Simulation summary

[RPBE-D3//r²SCAN+rVV10] GaMe3 adsorbed on Si(100)-(2×1), with one Cl on each dimer atom, coverage 0.85 per nm², intact (remark: not checked against measurements; at best metastable, as a reacted form is lower in r2SCAN+rVV10): adsorption energy (negative if bound) = -0.31 eV
[DD-PBE0 on HSE06 geometries] baddeleyite-type HfO2, manganese-for-hafnium substitution (Mn(Hf)), charge -2, spin 5/2, about C1 symmetry, nucleus: O with 2 Hf at 1.98 to 2.05 Å and 1 Mn at 2.11 Å, 2.11 Å from the atom with the most spin (remark: the sign means little, as η is near 1): ¹⁷O quadrupole coupling constant = 0.60 MHz
[ωB97X-D3(BJ)] gaseous Al(CH3CH(CH3)O)(CH3)2: permanent dipole moment = 0.99 D
[r²SCAN+rVV10] OH_S in free-standing monolayer 1T-SnS2 (remark: depends on the cell's size; a lower bound, as the guest's own compounds aren't counted; not checked against measurements): E_f(q=0) under Sn-rich conditions with O and H from O2 and H2 gas, respectively = -2.29 eV, E_f(q=0) under S-rich conditions with O and H from O2 and H2 gas, respectively = -1.60 eV
[r²SCAN-D4//ωB97X-D3(BJ)] gas-phase DI channel e⁻ + GeBr4 → 2e⁻ + GeBr3⁺ + Br (remark: not checked against measurements): thermodynamic threshold energy at 0 K = 11.19 eV
[HSE] Sb-for-Sn substitution in suspended single-layer SnS with puckered (phosphorene-like) structure (remark: such sites, shapes and spins missed their lab check): N_↑ − N_↓ (q = +1) = 0.0 Bohr magnetons, minimum Sb–S distance for defect charge +1 = 2.42 angstrom, q_Bader(Sb), charge state +1 = 1.27 e, N_↑ − N_↓ (q = 0) = 1 Bohr magnetons, minimum Sb–S distance for defect charge 0 = 2.43 angstrom, q_Bader(Sb), charge state 0 = 0.90 e
[r²SCAN+rVV10] one S adatom on the Se-terminated face of free-standing Janus MoSSe monolayer (2H phase) (remark: not checked against measurements): formation energy of the neutral defect relative to α-S = 1.33 eV
[LAK] LaPd2As2 (I4/mmm), r2SCAN structure: mean Fermi velocity vF = 6.71 ×10⁵ m/s
[RPBE//rev-vdW-DF2] elementary step CHOH* → HCO* + H* at the N/Ti-terminated (100) surface of TiN (remark: not checked against measurements): reaction energy at infinite separation of the adsorbed species = -0.09 eV
[scalar-relativistic LDA] an isolated pair of neutral B and Cu atoms, lowest electronic state found, relative to the separate atoms (remark: not checked against measurements): pair potential V(r) at r = 0.8 Å = 51.43 eV, pair potential V(r) at r = 0.9 Å = 29.89 eV, pair potential V(r) at r = 1 Å = 17.40 eV, pair potential V(r) at r = 1.1 Å = 9.680 eV, pair potential V(r) at r = 1.2 Å = 4.635 eV, pair potential V(r) at r = 1.3 Å = 1.279 eV
[harmonic transition-state theory on r²SCAN+rVV10//rev-vdW-DF2] reaction MoI* + H* → Mo* + HI* on Si-terminated hexagonal MoSi2(10-11) (remark: the same calculation in rev-vdW-DF2 missed its lab check on barriers): base-10 logarithm of the per-site forward rate constant in s⁻¹ at 200 °C and unit coverages = -14.9, base-10 logarithm of the per-site forward rate constant in s⁻¹ at 300 °C and unit coverages = -9.7, base-10 logarithm of the per-site forward rate constant in s⁻¹ at 400 °C and unit coverages = -6.0, log10 of the reverse reaction rate per site in s⁻¹ at unit coverages and 300 °C = 13.1
[rev-vdW-DF2//r²SCAN+rVV10] adsorbate-free m-ZrO2(-111), ligand transfer O* + CCl4 → O-CCl3* + Cl*, which hands Cl to a top Zr atom (originally bonded to 6 O), surface area of 1.33 nm² per cell (remark: not checked against measurements; the ligand ends on another atom): reaction energy ΔEr from the isolated reactants to the product = -2.86 eV